First-principles data

Within r²SCAN+rVV10, Pd substituting for Cu (site 1 of 2) in YbCu2 [P63/mmc] (1 in 24) is found to have a substitution energy of -1.08 eV.

Within DFT (PBEsol), orthorhombic InV5C2 [Immm] is found to have a D(E) averaged from about 0.4 eV below to about 0.4 eV above EF of 0.646 states/eV per atom, a VRH shear modulus G of 105.0 GPa, an isotropic Young's modulus in the Voigt–Reuss–Hill (VRH) scheme of 271.2 GPa, a Hill-averaged Poisson ratio of 0.292, an isotropic aggregate VP of 7.176 km/s and an isotropic aggregate VS of 3.891 km/s.

The (001) surface of SrPt4Ga2 [P42/mnm] (6.0 Å film) was studied in DFT (r2SCAN), where its γ_surf equals 1.51 J m⁻².

Within DFT (r2SCAN), rhombohedral BiYLaTe (11-20) [R3m] (4.5 Å film) is found to have an electron work function of 3.05 eV.